At the r2SCAN+rVV10 level, a (101̄1) slab of antarcticite (CaCl₂·6H₂O) (top layer H, then HO₂ and, on the other side, top layer H, then H, O and H) shows a mean specific surface energy of 0.25 J/m² and a mean direction-averaged surface stress (tensile positive) of 0.3 N/m.
At the r²SCAN level, the (001) monoclinic Ce₅C₆Br₃ surface (No. 12) (top layer Br, then Br and Ce and, on the other side, top layer C, then C) shows a mean specific surface energy of 0.70 J/m² and a mean direction-averaged surface stress (tensile positive) of -0.1 N/m.
According to r²SCAN, the (100) cubic IrCoTaMg surface (No. 216) (top layer MgTa, then CoIr and, on the other side, top layer CoIr, then MgTa) has a mean specific surface energy of 2.84 J/m² and a mean direction-averaged surface stress (tensile positive) of 2.3 N/m.
According to r²SCAN, the (10-11) surface of YRh4Ga2Al (R-3m) (ending in half a plane of Ga over Rh) has a mean specific surface energy of 1.91 J/m² and a mean direction-averaged surface stress (tensile positive) of 2.8 N/m.
According to r2SCAN+rVV10, the (201) stibnite Sb₂S₃ surface (top layer a half-occupied layer of S, then S (out of SbS), Sb (out of SbS), Sb and S and, on the other side, top layer 2 Sb, then 2 S, 2 S, S (out of SbS), Sb (out of SbS), Sb, a half-occupied layer of S and 2 S) has a mean specific surface energy of 0.29 J/m² and a mean direction-averaged surface stress (tensile positive) of 0.1 N/m.
According to r²SCAN, the (010) orthorhombic Sc₄GeTe₃ surface (No. 65) (top layer Sc₂GeTe, then Sc and, on the other side, top layer Sc, then 2 Te) has a mean specific surface energy of 0.53 J/m² and a mean direction-averaged surface stress (tensile positive) of 1.6 N/m.
According to r2SCAN+rVV10, the (110) surface of CuMg2InSe4 (Cm) (ending in Se over Mg, Se and In and, on the other side, ending in Cu over Se) has a mean specific surface energy of 0.59 J/m² and a mean direction-averaged surface stress (tensile positive) of 0.4 N/m.
According to r²SCAN, the (110) G-phase Co₁₆Ti₆Si₇ surface (top layer 2 Co, then 2 Ti and, on the other side, top layer Ti₂Co₈Si₃, then 2 Co) has a mean specific surface energy of 2.36 J/m² and a mean direction-averaged surface stress (tensile positive) of 1.9 N/m.
According to r²SCAN, the (101̄0) hexagonal SnAl₃Ga₂Ba₅ surface (No. 187) (top layer a half-occupied layer of Ba, then 2 Al and, on the other side, top layer a half-occupied layer of Ba, then Al) has a mean specific surface energy of 0.66 J/m² and a mean direction-averaged surface stress (tensile positive) of 0.5 N/m.
At the r²SCAN level, the (401̄) monoclinic Cr₅InSe₈ surface (No. 8) (top layer Se, then Cr, Se, 2 Se, Cr and In and, on the other side, top layer 2 Se, then Cr and CrSe) shows a mean specific surface energy of 0.47 J/m² and a mean direction-averaged surface stress (tensile positive) of 0.4 N/m.
According to r²SCAN, the (10-11) surface of ScZrNi4Al2 (P-6m2) (ending in half a plane of Al over Sc and, on the other side, ending in half a plane of Al over Zr) has a mean specific surface energy of 2.15 J/m² and a mean direction-averaged surface stress (tensile positive) of 1.4 N/m.
At the r²SCAN level, the (001) tetragonal InPt₅Si surface (No. 123) (top layer PtIn, then 2 Pt and, on the other side, top layer 2 Pt, then Si) shows a mean specific surface energy of 1.69 J/m² and a mean direction-averaged surface stress (tensile positive) of 2.9 N/m.
According to r²SCAN, the (111) cubic AlIrTiMg surface (No. 216) (top layer Mg, then Al and, on the other side, top layer Ti, then Ir) has a mean specific surface energy of 2.00 J/m² and a mean direction-averaged surface stress (tensile positive) of 3.1 N/m.
At the r²SCAN level, the (0001) CaCu5-type Ni₅Yb surface (top layer YbNi₂, then 3 Ni and, on the other side, top layer 3 Ni, then YbNi₂) shows a mean specific surface energy of 2.17 J/m² and a mean direction-averaged surface stress (tensile positive) of 1.1 N/m.
At the r²SCAN level, the (110) surface of MgZnO2 (Pna21) (ending in ZnO over ZnO and, on the other side, ending in ZnO over MgO) shows a mean specific surface energy of 1.31 J/m², a filled surface-state position with respect to the VB maximum of 0.33 eV and a mean direction-averaged surface stress (tensile positive) of -0.8 N/m.
At the r2SCAN+rVV10 level, the (001) monoclinic ZnHg₂Se₃ surface (No. 9) (top layer 2 Se, then Hg₂Zn and, on the other side, top layer Se, then Hg₂Zn) shows a mean specific surface energy of 0.66 J/m² and a mean direction-averaged surface stress (tensile positive) of 0.0 N/m.
At the r²SCAN level, the (011) orthorhombic Zn₁₀LaSr surface (No. 47) (top layer SrLaZn₂, then 2 Zn and, on the other side, top layer 2 Zn, then 4 Zn) shows a mean specific surface energy of 1.01 J/m² and a mean direction-averaged surface stress (tensile positive) of 1.2 N/m.
At the r²SCAN level, the (001) tetragonal AlGaPd₂Sr surface (No. 129) (top layer a half-occupied layer of Sr, then Pd and, on the other side, top layer a half-occupied layer of Sr, then Al) shows a mean specific surface energy of 1.12 J/m² and a mean direction-averaged surface stress (tensile positive) of 0.8 N/m.
At the r2SCAN+rVV10 level, the (111̄) monoclinic Ga₅AuTe₈ surface (No. 5) (top layer 2 Te, then Ga and, on the other side, top layer 2 Te, then AuGa) shows a mean specific surface energy of 0.48 J/m² and a mean direction-averaged surface stress (tensile positive) of 0.0 N/m.
At the r2SCAN+rVV10 level, the (001) orthorhombic Ge₂Te₂S surface (No. 36) (top layer TeS, then Ge and, on the other side, top layer Te, then Ge) shows a mean specific surface energy of 0.43 J/m² and a mean direction-averaged surface stress (tensile positive) of -0.1 N/m.
At the r²SCAN level, the (0001) hexagonal GaMg₂ surface (No. 190) (top layer a half-occupied layer of Ga, then 3 Mg and, on the other side, top layer a half-occupied layer of Ga, then Mg₃Ga) shows a mean specific surface energy of 0.83 J/m² and a mean direction-averaged surface stress (tensile positive) of 0.7 N/m.
According to r2SCAN+rVV10, the (041) orthorhombic NbSe₅ surface (No. 63) (top layer Se, then Se, Nb, 2 Se, Se and 2 Se and, on the other side, top layer Se, then Se, Se, Nb, Se, 2 Se, Se and 2 Se) has a mean specific surface energy of 0.26 J/m² and a mean direction-averaged surface stress (tensile positive) of 0.2 N/m.
According to r²SCAN, the (110) cubic PtFe₇ surface (No. 229) (top layer Fe₃Pt, then 4 Fe and, on the other side, top layer 4 Fe, then Fe₃Pt) has a mean specific surface energy of 2.37 J/m² and a mean direction-averaged surface stress (tensile positive) of 1.9 N/m.
According to r²SCAN, the (111) cubic Sr₆Li₂₃ surface (No. 225) (top layer 3 Li, then Li and, on the other side, top layer 3 Sr, then 3 Li) has a mean specific surface energy of 0.45 J/m² and a mean direction-averaged surface stress (tensile positive) of 0.2 N/m.
According to r²SCAN, the (111) orthorhombic Al₁₀Ru₂Gd surface (No. 63) (top layer 1.5 Al (out of 2 Al), then 2 Al and GdAl and, on the other side, top layer 0.5 Al (out of 2 Al), then 2 Al, Al and Al) has a mean specific surface energy of 1.74 J/m² and a mean direction-averaged surface stress (tensile positive) of 1.3 N/m.
At the r²SCAN level, the (100) surface of Nb4Fe2N (Fd-3m) (ending in Nb over 2 Fe and, on the other side, ending in 4 Nb over Nb) shows a mean specific surface energy of 2.91 J/m² and a mean direction-averaged surface stress (tensile positive) of 2.5 N/m.
At the r²SCAN level, the (111) cubic Rh₂Gd surface (No. 227) (top layer a half-occupied layer of Gd, then Rh and, on the other side, top layer a half-occupied layer of Gd, then 3 Rh) shows a mean specific surface energy of 1.87 J/m² and a mean direction-averaged surface stress (tensile positive) of 2.1 N/m.
At the r2SCAN+rVV10 level, the (010) orthorhombic ordered Cd₀.₅Zn₀.₅Se surface (No. 31) (top layer Zn, then Se and, on the other side, top layer CdSe, then CdSe) shows a mean specific surface energy of 0.48 J/m², a filled surface-state position with respect to the VB maximum of 0.12 eV and a mean direction-averaged surface stress (tensile positive) of 0.2 N/m.
According to r2SCAN+U, the (110) surface of LaMn3Cr4O12 (Im-3) (ending in 2 O over O and, on the other side, ending in 2 O over Mn2Cr2O2) has a mean specific surface energy of 1.72 J/m², a filled surface-state position with respect to the VB maximum of 0.49 eV, an E_CBM − ESS (lowest unoccupied surface state) of 0.75 eV and a mean direction-averaged surface stress (tensile positive) of 1.6 N/m.
At the r2SCAN+rVV10 level, the (110) orthorhombic La₃SrTe₄ surface (No. 65) (top layer SrLa, then 2 Te and, on the other side, top layer 2 Te, then 2 La) shows a mean specific surface energy of 1.06 J/m² and a mean direction-averaged surface stress (tensile positive) of 0.1 N/m.
At the r²SCAN level, the (101̄0) trigonal Pt₂MgCaSi₂ surface (No. 164) (top layer a half-occupied layer of CaMg, then PtSi) shows a mean specific surface energy of 1.42 J/m² and a mean direction-averaged surface stress (tensile positive) of 0.6 N/m.
According to r²SCAN, the (110) surface of Pd3Bi2S2 (I213) (ending in Pd over S and, on the other side, ending in S over Pd) has a mean specific surface energy of 0.59 J/m² and a mean direction-averaged surface stress (tensile positive) of 0.7 N/m.